Calculated properties

* WTeS in P6_3mc: r²SCAN magnetic moment 0.0 Bohr magnetons per atom